Calculated properties

## non-crystalline InGaZnO$_4$ formed by cooling at 270 kelvin per picosecond, Ga atom (bonded to 5 O; to 4 O without the defect; 3.10 Å from the defect) at interstitial H (charge -1; as a hydroxyl; nearest metals Ga at 2.3 Å, Ga at 2.6 Å, In at 2.9 Å, Ga at 2.9 Å and Zn at 3.0 Å)
HSE06 on r2SCAN geometries results
remark: such values missed their lab check; a learned potential made the glass; metals trap two of the electrons, and in HSE06 such forms are almost never as stable as charge +1; includes a lasting rearrangement of the glass
quadrupole coupling C_Q of ⁷¹Ga: -28.0 MHz